Simulation summary

Within HSE, NaAg3HfTe4 (P-43m, No. 215) (+1.6% uniaxial strain along [001]) is found to have an electron effective mass of 0.88 m_e.
Within HSE06+D3, Ga6Al2Se5S3 (P3m1, No. 156) (+3% biaxial strain in the (0001) plane) is found to have an electron effective mass of 0.19 m_e.